Calculated properties

* trigonal F₆NaSrV (space group P312), neutral Naᵢ, 27-atom supercell: DFT (PBEsol) total spin moment per cell 7 Bohr magnetons, highest spin magnetic moment among all atomic sites 1.857 Bohr magnetons
* monoclinic AgCrS₄Ti (space group P2/m), Ni(Cr), 1/4 substitution: DFT (r2SCAN) total spin moment per cell 10 Bohr magnetons, highest spin magnetic moment among all atomic sites 2.805 Bohr magnetons
* monoclinic ordered Ga₀.₆₂₅Al₀.₃₇₅P₀.₂₅As₀.₇₅ (space group Pm), neutral V(P) (next to 2 Al and 2 Ga), 32-atom supercell: r2SCAN+D4 (remark: doubtful) total spin moment per cell 0.333 Bohr magnetons, highest spin magnetic moment among all atomic sites 0.041 Bohr magnetons
* trigonal rubidium indium molybdate (space group P-3m1), neutral V(Mo), 36-atom supercell: DFT (PBEsol) total spin moment per cell 6 Bohr magnetons, highest spin magnetic moment among all atomic sites 1.608 Bohr magnetons
* wurtzite magnesium telluride, substitutional vanadium impurity at the magnesium site, 1/18 substitution: optB88-vdW total spin moment per cell 3 Bohr magnetons, highest spin magnetic moment among all atomic sites 2.796 Bohr magnetons
* CaSn2O3 (space group Pnma), N substituting for O (site 2 of 2), 4.17% N: DFT-LDA total spin moment per cell 1 Bohr magnetons, highest spin magnetic moment among all atomic sites 0.498 Bohr magnetons
* tetragonal lead titanate (space group P4mm), P(Ti), 1/8 substitution: DFT (PBEsol) (remark: doubtful) total spin moment per cell 0.109 Bohr magnetons, highest spin magnetic moment among all atomic sites 0.014 Bohr magnetons
* SiTe₃Y, neutral Si(Te) in a sheet, 40-atom supercell: DFT (r2SCAN) total spin moment per cell 2 Bohr magnetons, highest spin magnetic moment among all atomic sites 0.564 Bohr magnetons
* orthorhombic O₄TiV (space group Pca2₁), Fe(V), 1/8 substitution: optPBE-vdW (remark: doubtful: the moment doesn't fit the electron count, so bands are partly filled on this k-mesh) total spin moment per cell 10.46 Bohr magnetons, highest spin magnetic moment among all atomic sites 3.803 Bohr magnetons
* trigonal Al₂N₂NbTi₃ (space group P3m1), Mn(Ti) (site 1 of 3), 1/12 substitution: hybrid DFT (HSE06) (remark: doubtful) total spin moment per cell 3.199 Bohr magnetons
* trigonal magnesium orthosilicate (space group P-3m1), C(O) (site 1 of 2), 1/24 substitution: PBEsol+SOC total spin moment per cell 2 Bohr magnetons, highest spin magnetic moment among all atomic sites 0.775 Bohr magnetons, largest single-atom μ_orb (magnitude) 0.000 Bohr magnetons
* tetragonal Al₄Co₂CuNi (space group P4mm), Mn(Co) (site 2 of 2), 1/8 substitution: DFT (PBEsol) (remark: doubtful) total spin moment per cell 0.000 Bohr magnetons, highest spin magnetic moment among all atomic sites 0.000 Bohr magnetons
* M-yttrium niobate, Ru(Y), 1/4 substitution: DFT (PBEsol) total spin moment per cell 5 Bohr magnetons, highest spin magnetic moment among all atomic sites 3.370 Bohr magnetons
* trigonal silicon carbide (space group P3m1), Ir(Si) (site 5 of 5), 1/20 substitution: DFT (r2SCAN) (remark: doubtful: the moment doesn't fit the electron count, so bands are partly filled on this k-mesh) total spin moment per cell 0.501 Bohr magnetons, highest spin magnetic moment among all atomic sites 0.214 Bohr magnetons
* hexagonal Cu₂Yb (space group P6₃/mmc), Mn(Cu) (site 1 of 2), 1/24 substitution: r2SCAN+SOC (remark: 4f moments left out) total spin moment per cell 3.912 Bohr magnetons, highest spin magnetic moment among all atomic sites 3.804 Bohr magnetons, largest single-atom μ_orb (magnitude) 0.019 Bohr magnetons
* BaTiAs2O8 (space group P-3), N substituting for O (4-fold site), 1 in 24: DFT (r2SCAN) total spin moment per cell 1 Bohr magnetons, highest spin magnetic moment among all atomic sites 0.647 Bohr magnetons
* Mn2BiTe (space group P-6m2), neutral Bi-on-Mn antisite, 32-atom cell: HSE12 total spin moment per cell 62.5 Bohr magnetons, highest spin magnetic moment among all atomic sites 4.452 Bohr magnetons
* hexagonal KSbZn (space group P-6m2), In(Zn), 1/8 substitution: hybrid DFT (HSE06) (remark: doubtful) total spin moment per cell 0.249 Bohr magnetons, highest spin magnetic moment among all atomic sites 0.026 Bohr magnetons
* scheelite-type BaMoO4 (space group I41/a), Na substituting for Ba, 1 in 4: DFT (r2SCAN) total spin moment per cell 1 Bohr magnetons, highest spin magnetic moment among all atomic sites 0.107 Bohr magnetons
* hexagonal GdInMg (space group P-62m), neutral V(In) (next to 3 Gd and 6 Mg), 27-atom supercell: DFT (PBEsol) total spin moment per cell 64.6 Bohr magnetons, highest spin magnetic moment among all atomic sites 7.089 Bohr magnetons
* rhombohedral GeInSbTe₄ (space group R3m), neutral V(Sb), 28-atom supercell: rev-vdW-DF2 (remark: doubtful: the moment doesn't fit the electron count, so bands are partly filled on this k-mesh) total spin moment per cell 0.545 Bohr magnetons, highest spin magnetic moment among all atomic sites 0.048 Bohr magnetons
* monoclinic Na₂O₃Pd (space group C2/m), neutral V(Pd), 36-atom supercell: N12 total spin moment per cell 3.999 Bohr magnetons, highest spin magnetic moment among all atomic sites 0.483 Bohr magnetons
* trigonal barium manganese niobate (space group P-3m1), neutral V(Nb), 30-atom supercell: WC total spin moment per cell 5 Bohr magnetons, highest spin magnetic moment among all atomic sites 2.593 Bohr magnetons
* indium vanadate-V, Hf(In), 1/4 substitution: DFT (PBEsol) total spin moment per cell 1 Bohr magnetons, highest spin magnetic moment among all atomic sites 0.262 Bohr magnetons